First-principles data

| crystal | space group | system | method | remark | apparent charge-carrier density from the modulus of the mean Hall constant at 295 K [×10²² cm⁻³] | Hall mobility per nm of mean free path at 295 K [cm2/V·s] |
|---|---|---|---|---|---|---|
| Hf2SnC MAX phase | P63/mmc | r2SCAN structure | LAK + Boltzmann transport with a constant mean free path | the same calculation in r2SCAN missed its lab check | 5.03 | 0.906 |